Simulation summary

According to CHGNet 0.3.0 (machine-learned potential), RuCo$_{3}$Si$_{4}$ (R3) (+1.5% biaxial strain in the (0001) plane, other dimensions held) has an energy difference ΔE with respect to the unstrained lattice of 6.641 meV/atom and a mean in-plane normal stress in the tension-positive convention of 6.008 GPa.

At the GGA-PBEsol level, a nanosheet of Al$_{6}$Se$_{5}$S (+0.5% biaxial strain in its plane) shows an energy difference ΔE with respect to the unstrained lattice of 0.290 meV/atom and a mean in-plane 2D stress (positive = tensile) of 0.473 N/m.

At the rigid-ion Morse (force field) level, Cu$_{2}$ScAlO$_{4}$ (P-6m2) (+3% biaxial strain in the (11-20) plane) shows an energy difference ΔE with respect to the unstrained lattice of 24.45 meV/atom and a mean in-plane normal stress in the tension-positive convention of 10.77 GPa.

According to PET-OMAD-S (machine-learned potential), HfZr$_{2}$NbO$_{8}$ (P-4m2) (+1.5% biaxial strain in the (001) plane, other dimensions held) has an energy difference ΔE with respect to the unstrained lattice of 9.258 meV/atom and a mean in-plane normal stress in the tension-positive convention of 8.725 GPa.

At the LDA level, monoclinic Ga₂AlInN₃P (Pm, #6) (-3% (001) biaxial strain) shows an energy difference ΔE with respect to the unstrained lattice of 22.55 meV/atom and a mean in-plane normal stress in the tension-positive convention of -8.858 GPa.

According to GGA-PBEsol, cesium silver bismuth bromide (Cs$_{2}$AgBiBr$_{6}$) (P4/mmm) (+1.5% uniaxial strain along [100]) has an energy difference ΔE with respect to the unstrained lattice of 0.912 meV/atom and a stress along the uniaxial loading direction (positive for tension) of 0.557 GPa.

According to PBE+D3(BJ), trigonal tellurium (+1% uniaxial strain along [1-100]) has an energy difference ΔE with respect to the unstrained lattice of 0.303 meV/atom and a stress along the uniaxial loading direction (positive for tension) of 0.298 GPa.

At the SevenNet-l3i5 (machine-learned potential) level, Sn$_{3}$SSe$_{2}$ (Cmmm) (+2.4% shear strain between [100] and [001]) shows an energy difference ΔE with respect to the unstrained lattice of 0.591 meV/atom and a shear stress τ of 0.295 GPa.

At the GGA-PBEsol level, In$_{2}$SiGeO$_{7}$ (Cm) (-1.6% uniaxial strain along [001]) shows an energy difference ΔE with respect to the unstrained lattice of 1.411 meV/atom and a stress along the uniaxial loading direction (positive for tension) of -2.082 GPa.

According to LDA, magnesium oxide (MgO) (Fm-3m) (+3% biaxial strain in the (111) plane, other dimensions held) has an energy difference ΔE with respect to the unstrained lattice of 20.93 meV/atom and a mean in-plane normal stress in the tension-positive convention of 11.70 GPa.

According to MACE-MPA-0 (machine-learned potential), TiSi$_{2}$O$_{6}$ (C2) (-2% uniaxial strain along [010]) has an energy difference ΔE with respect to the unstrained lattice of 1.280 meV/atom and a stress along the uniaxial loading direction (positive for tension) of -1.361 GPa.

According to CHGNet 0.3.0 (machine-learned potential), chalcopyrite zinc germanium arsenide (I-42d) (-2% uniaxial strain along [001]) has an energy difference ΔE with respect to the unstrained lattice of 0.431 meV/atom and a stress along the uniaxial loading direction (positive for tension) of -0.247 GPa.

According to GGA-PBE, SrGeMoO$_{6}$ (P312) (-2.25% biaxial strain in the (11-20) plane) has an energy difference ΔE with respect to the unstrained lattice of 6.027 meV/atom and a mean in-plane normal stress in the tension-positive convention of -3.018 GPa.

According to rVV10, SnGe$_{4}$SeTe$_{4}$ (R3m) (+2.4% biaxial strain in the (0001) plane) has an energy difference ΔE with respect to the unstrained lattice of 7.846 meV/atom and a mean in-plane normal stress in the tension-positive convention of 1.748 GPa.

According to LDA, ordered Cd$_{0.5}$Hg$_{0.5}$Te (P3m1) (+0.5% biaxial strain in the (0001) plane) has an energy difference ΔE with respect to the unstrained lattice of 0.420 meV/atom and a mean in-plane normal stress in the tension-positive convention of 0.397 GPa.

According to GGA-PBEsol, ordered In$_{0.5}$Al$_{0.5}$Sb (P-4m2) (-1.5% biaxial strain in the (001) plane) has an energy difference ΔE with respect to the unstrained lattice of 3.582 meV/atom and a mean in-plane normal stress in the tension-positive convention of -1.103 GPa.

At the GGA-PBEsol level, spinel sodium tungstate (-4.5% uniaxial strain along [111]) shows an energy difference ΔE with respect to the unstrained lattice of 6.214 meV/atom and a stress along the uniaxial loading direction (positive for tension) of -3.240 GPa.

At the r²SCAN level, CaMgCo$_{2}$Al$_{8}$ (Cmmm) (+1% biaxial strain in the (001) plane) (remark: doubtful: it includes the strain energy of another functional's geometry) shows an energy difference ΔE with respect to the unstrained lattice of 4.655 meV/atom.

At the PET-MAD-S 1.6+D3(BJ) (machine-learned potential) level, CuAu-ordered GaAlN2 (P-4m2) (-1.5% uniaxial strain along [001]) shows an energy difference ΔE with respect to the unstrained lattice of 1.261 meV/atom and a stress along the uniaxial loading direction (positive for tension) of -2.560 GPa.

At the SevenNet-0+D3(BJ) (machine-learned potential) level, Ga4AsSb3 (Amm2) (-0.5% uniaxial strain along [010]) shows an energy difference ΔE with respect to the unstrained lattice of 0.103 meV/atom and a stress along the uniaxial loading direction (positive for tension) of -0.233 GPa.

According to GGA-PBE, HfTiO4 (Pc) (+1% biaxial strain in the (001) plane) has an energy difference ΔE with respect to the unstrained lattice of 1.876 meV/atom and a mean in-plane normal stress in the tension-positive convention of 2.897 GPa.

According to PET-OMAD-S (machine-learned potential), Nb$_{2}$Cr$_{2}$CN (P4mm) (+3% uniaxial strain along [100]) has an energy difference ΔE with respect to the unstrained lattice of 8.078 meV/atom and a stress along the uniaxial loading direction (positive for tension) of 7.782 GPa.

According to GFN1-xTB (tight binding), Ga3AlN4 (Pm) (-3% biaxial strain in the (001) plane) has an energy difference ΔE with respect to the unstrained lattice of 14.92 meV/atom and a mean in-plane normal stress in the tension-positive convention of -6.409 GPa.

At the MACE-MPA-0 (machine-learned potential) level, ZrPtSi (Pnma) (+5.4% shear strain between [001] and [010]) shows an energy difference ΔE with respect to the unstrained lattice of 16.51 meV/atom and a shear stress τ of 5.852 GPa.